Simulation summary

As$_{4}$CdIn$_{4}$Se (R3m) / DFT-r2SCAN / formation energy per atom -0.46 eV atom⁻¹
CdClI (P2$_{1}$/m), ultrathin sheet, 1L nanosheet / HISS / calculated direct gap E$_{g}$,dir 4.419 eV
CuRu$_{2}$Ti$_{3}$ (P4/mmm) / PET-OMAD-S (machine-learned potential) / single-crystal elastic constant C44 75.80 GPa / VRH Poisson's ratio 0.307 / longitudinal sound velocity v$_{l}$ (polycrystalline) 5.835 km/s / aggregate shear-wave velocity V$_{S}$ 3.077 km/s / Debye temperature Θ$_{D}$ from the average sound velocity 423.9 K
Ge$_{2}$LaPd (Cmcm) / DFT-r2SCAN / lattice parameter a 4.410 Å / cell parameter along the b axis 17.44 Å / unit cell dimension c 4.402 Å / density 7.665 g cm⁻³ / mean distance to the closest neighbouring atom 2.698 Å / mean separation ⟨d⟩ between germanium and its 3 closest neighbors 2.526 Å
Ba4CaTe5, (11-20) film, about 10 Å thick ({110} on the underlying cubic axes), with Pb for the outermost Ba / DFT-r2SCAN / conduction band minimum below the vacuum level 4.04 eV
ScBr3 (R-3) / HSE12 / calculated direct gap E$_{g}$,dir 4.822 eV; vs lab value: optical gap = 3.5 eV (p to d band edge, approximate, optical absorption)
Cu$_{2}$HgSSe$_{3}$Si (Cm), (010) surface plane, 12.0 Å thick layer / DFT (LDA) / conduction band minimum below the vacuum level 4.59 eV
half-Heusler ScNiBi (F-43m) / DFT-r2SCAN / volume 20.0 Å^3/atom
Al$_{2}$AuBaGe (I4mm), (100) surface plane, 6.6 Å thick layer / DFT-PBEsol / calculated band-gap energy 0.00 eV
GeHf$_{3}$Si$_{2}$Ti$_{3}$ (P31m), Ta incorporated on the Hf sublattice, 1 in every 9 substituted / optB88-vdW (remark: doubtful: it includes the strain energy of another functional's geometry) / ΔE$_{sub}$ 0.41 eV
Ag$_{2}$GeSeTe$_{2}$ (Cm), Sb incorporated on the Te sublattice, 1 in every 12 substituted / DFT-PBEsol / calculated energy gap between occupied and unoccupied states 0.000 eV
ordered Sc$_{2}$Hf$_{0.5}$Ti$_{1.5}$Ir$_{3}$ (Cm) / DFT-r2SCAN / volume 17.9 Å^3/atom